Calculated properties

BLYP run on trigonal Si5Sn [P3m1, no. 156] (remark: doubtful: the gap is so narrow that the bands may be inverted) finished: electron effective mass m* = 0.30 mₑ